an unsupported (101) nanosheet comprising 6 cationic layers of t-Hf₀.₅Zr₀.₅O₂ (P42/nmc) (indexed on a 3.6 × 3.6 × 5.2 Å cell, Hf and Zr in alternate planes, bare, doped with 1 La for Hf and 1 F for O per 45 Å² cell, dopants in the middle layers) was studied in r2SCAN+rVV10 (remark: not checked against measurements; the doped film is only metastable), where its average ECN of La equals 7.9, its average bond length around lanthanum equals 2.435 Å, its average atoms-in-molecules (AIM) charge on lanthanum equals 2.16 e, its mean count of cations coordinating F equals 3, its average bond length around fluorine equals 2.250 Å and its average atoms-in-molecules (AIM) charge on fluorine equals -0.81 e.
a free-standing (-111) film of 6 cation layers cut from monoclinic (P21/c) HfO2 (2×1 cell, bare, doped with 2 La for Hf and 1 O vacancy per 87 Å² cell, dopants in the middle layers) was studied in r2SCAN+rVV10 (remark: not checked against measurements), where its average ECN of La equals 6.1, its average bond length around lanthanum equals 2.368 Å, its average atoms-in-molecules (AIM) charge on lanthanum equals 2.13 e, its shortest La–La distance equals 3.76 Å, its shortest La–V_O distance equals 1.59 Å and its mean Δ(bond vector) far from dopants equals 0.02 Å.